Calculated properties

a-InGaZnO (In:Ga:Zn = 1:3:2), Ga atom (bonded to 4 O; 3.24 Å from the defect) at an O vacancy holding two H (charge 0; as two H on metals; the missing O was bonded to 2 In and 1 Ga; nearest metals In at 1.8 Å, Ga at 1.8 Å, In at 2.3 Å, Ga at 3.1 Å and Ga at 3.2 Å) by LAK on r2SCAN geometries (remark: such values missed their lab check; a learned potential made the glass) -> ⁷¹Ga quadrupolar coupling constant C_Q 22.9 MHz
a-InGaZnO (In:Ga:Zn = 2:2:1), Ga atom (bonded to 4 O; 3.89 Å from the defect) at interstitial H (charge -1; as a hydroxyl; nearest metals Zn at 2.4 Å, Zn at 2.5 Å, In at 2.8 Å, In at 2.9 Å and In at 2.9 Å) by DFT-r2SCAN (remark: such values missed their lab check; a learned potential made the glass; metals trap two of the electrons, and in HSE06 such forms are almost never as stable as charge +1; includes a lasting rearrangement of the glass) -> ⁷¹Ga quadrupolar coupling constant C_Q 22.3 MHz, quadrupole asymmetry parameter η 0.77
amorphous InGaZnO4, Ga atom (bonded to 5 O; 3.02 Å from the defect) at interstitial H (charge +1; as a hydroxyl; nearest metals In at 2.6 Å, In at 2.7 Å, Ga at 3.0 Å, Ga at 3.0 Å and Zn at 3.4 Å) by DFT-r2SCAN (remark: such values missed their lab check; a learned potential made the glass) -> ⁷¹Ga quadrupolar coupling constant C_Q 13.2 MHz, quadrupole asymmetry parameter η 0.71
a-GaZnO (Ga:Zn = 2:1), Ga atom (bonded to 4 O at 1.80 to 1.89 Å) (the higher in coupling of 2 such), no defects, quench #2 by r2SCAN with semicore states (remark: such values missed their lab check; a learned potential made the glass; the sign means little, as η is near 1) -> ⁷¹Ga quadrupolar coupling constant C_Q -11.9 MHz
a-InGaZnO (In:Ga:Zn = 1:3:6), Ga atom (bonded to 5 O at 1.83 to 2.08 Å), no defects, quench #4 by HSE06 on r2SCAN geometries (remark: such values missed their lab check; a learned potential made the glass) -> ⁷¹Ga quadrupolar coupling constant C_Q -9.9 MHz
Ga2O3 in the amorphous state, Ga atom (neighbours O at 1.84, 1.92, 1.97 and 2.02 Å; H at 1.71 Å; nearest metal Ga at 2.87 Å; 1.7 Å from the defect) at an O vacancy holding one H (charge +1; as H on metal; the missing O was bonded to 3 Ga; nearest metals Ga at 1.7 Å, Ga at 1.9 Å, Ga at 2.5 Å, Ga at 3.1 Å and Ga at 3.5 Å) by LAK on r2SCAN geometries (remark: such values missed their lab check; a learned potential made the glass; the sign means little, as η is near 1) -> ⁷¹Ga quadrupolar coupling constant C_Q -14.2 MHz, quadrupole asymmetry parameter η 0.99
a-InGaZnO (In:Ga:Zn = 1:2:1), Ga atom (bonded to 4 O; 3.08 Å from the defect) at an O vacancy holding one H (charge -1; as H on metal; the missing O was bonded to 1 In and 2 Ga; nearest metals In at 1.6 Å, Ga at 1.7 Å, Ga at 2.0 Å, Zn at 3.4 Å and In at 3.8 Å) by DFT-r2SCAN (remark: such values missed their lab check; a learned potential made the glass; metals trap two of the electrons, and in HSE06 such forms are almost never as stable as charge +1) -> ⁷¹Ga quadrupolar coupling constant C_Q -18.6 MHz, quadrupole asymmetry parameter η 0.73
a-InGaO (In:Ga = 1:2), Ga atom (neighbours O at 1.85, 1.86 and 1.86 Å; H at 1.53 Å; nearest metal Ga at 2.94 Å; 1.53 Å from the defect) at interstitial H (charge -1; as H on metal; nearest metals Ga at 1.5 Å, Ga at 2.1 Å, In at 2.8 Å, Ga at 2.8 Å and In at 2.9 Å) by HSE06 on r2SCAN geometries (remark: such values missed their lab check; a learned potential made the glass; usually not the lowest form at this charge) -> ⁷¹Ga quadrupolar coupling constant C_Q -16.9 MHz, quadrupole asymmetry parameter η 0.51
a-GaZnO (Ga:Zn = 5:1), Ga atom (with a share of the trapped electrons; neighbours O at 1.87, 1.91 and 1.97 Å; nearest metal Ga at 2.43 Å; 1.85 Å from the defect) at an O vacancy holding one H (charge -1; as H on metal; the missing O was bonded to 3 Ga; nearest metals Ga at 1.6 Å, Ga at 1.8 Å, Ga at 2.1 Å, Ga at 3.4 Å and Ga at 3.4 Å) by DFT-r2SCAN (remark: such values missed their lab check; a learned potential made the glass; metals trap two of the electrons, and in HSE06 such forms are almost never as stable as charge +1) -> ⁷¹Ga quadrupolar coupling constant C_Q -30.6 MHz, quadrupole asymmetry parameter η 0.40
amorphous Ga-Zn oxide (Ga:Zn = 1:2), Ga atom (bonded to 4 O; 3.44 Å from the defect) at an O vacancy holding one H (charge -1; as H on metal; the missing O was bonded to 2 Ga and 2 Zn; nearest metals Ga at 1.8 Å, Zn at 2.6 Å, Zn at 2.8 Å, Zn at 3.3 Å and Zn at 3.4 Å) by LAK on r2SCAN geometries (remark: such values missed their lab check; a learned potential made the glass; metals trap two of the electrons, and in HSE06 such forms are almost never as stable as charge +1; includes a lasting rearrangement of the glass) -> ⁷¹Ga quadrupolar coupling constant C_Q 28.5 MHz
a-InGaO (In:Ga = 1:1), Ga atom (bonded to 4 O and 1 H; to 5 O without the defect; 1.89 Å from the defect) at an O vacancy holding one H (charge -1; as H on metal; the missing O was bonded to 1 In and 2 Ga; nearest metals Ga at 1.9 Å, Ga at 2.0 Å, In at 2.2 Å, In at 3.1 Å and Ga at 3.2 Å) by HSE06 on r2SCAN geometries (remark: such values missed their lab check; a learned potential made the glass; it may ionize in a larger cell; metals trap two of the electrons, and in HSE06 such forms are almost never as stable as charge +1) -> ⁷¹Ga quadrupolar coupling constant C_Q -20.1 MHz
a-InGaZnO (In:Ga:Zn = 2:1:1), Ga atom (bonded to 4 O at 1.82 to 1.85 Å), no defects, quench #4 by HSE06 on r2SCAN geometries (remark: such values missed their lab check; a learned potential made the glass) -> ⁷¹Ga quadrupolar coupling constant C_Q -7.8 MHz
a-InGaO (In:Ga = 1:5), Ga atom (bonded to 4 O at 1.79 to 1.91 Å), no defects, quench #1 by DFT-r2SCAN (remark: such values missed their lab check; a learned potential made the glass) -> ⁷¹Ga quadrupolar coupling constant C_Q 23.0 MHz, quadrupole asymmetry parameter η 0.48
amorphous In-Ga-Zn oxide (In:Ga:Zn = 1:1:2), Ga atom (bonded to 4 O at 1.82 to 1.84 Å), defect-free, quenched sample 4 by LAK on r2SCAN geometries (remark: such values missed their lab check; a learned potential made the glass; the sign means little, as η is near 1) -> ⁷¹Ga quadrupolar coupling constant C_Q 6.7 MHz
a-InGaZnO (In:Ga:Zn = 4:2:3), Ga atom (with a share of the trapped electrons; neighbours O at 1.82, 1.84 and 1.90 Å; nearest metal In at 2.90 Å; 1.59 Å from the defect) at an O vacancy (charge 0; the missing O was bonded to 2 In and 1 Ga; nearest metals Ga at 1.6 Å, In at 1.8 Å, In at 1.9 Å, In at 3.1 Å and Ga at 3.3 Å) by DFT-r2SCAN (remark: such values missed their lab check; a learned potential made the glass) -> ⁷¹Ga quadrupolar coupling constant C_Q 15.0 MHz, quadrupole asymmetry parameter η 0.52
amorphous Ga-Zn oxide (Ga:Zn = 1:1), Ga atom (bonded to 4 O and 1 H; to 4 O without the defect; 2.03 Å from the defect) at an O vacancy holding one H (charge +1; as H on metal; the missing O was bonded to 2 Ga and 1 Zn; nearest metals Zn at 1.9 Å, Ga at 2.1 Å, Ga at 2.2 Å, Ga at 3.2 Å and Zn at 3.2 Å) by HSE06 on r2SCAN geometries (remark: such values missed their lab check; a learned potential made the glass) -> ⁷¹Ga quadrupolar coupling constant C_Q 22.1 MHz
amorphous In-Ga-Zn oxide (In:Ga:Zn = 3:1:1), Ga atom (bonded to 4 O; to 5 O without the defect; 2.51 Å from the defect) at an O vacancy (charge +2; the missing O was bonded to 2 In, 1 Ga and 1 Zn; nearest metals Zn at 2.1 Å, In at 2.4 Å, Ga at 2.5 Å, In at 2.7 Å and Zn at 3.3 Å) by DFT-r2SCAN (remark: such values missed their lab check; a learned potential made the glass; includes a lasting rearrangement of the glass) -> ⁷¹Ga quadrupolar coupling constant C_Q 16.3 MHz, quadrupole asymmetry parameter η 0.33
a-InGaO (In:Ga = 3:1), Ga atom (bonded to 4 O at 1.81 to 1.89 Å) (the lower in coupling of 2 such), no defects, quench #1 by HSE06 on r2SCAN geometries (remark: such values missed their lab check; a learned potential made the glass) -> ⁷¹Ga quadrupolar coupling constant C_Q -20.8 MHz
a-InGaZnO (In:Ga:Zn = 5:1:3), Ga atom (bonded to 4 O at 1.82 to 1.91 Å), no defects, quench #4 by HSE06 on r2SCAN geometries (remark: such values missed their lab check; a learned potential made the glass) -> ⁷¹Ga quadrupolar coupling constant C_Q 14.9 MHz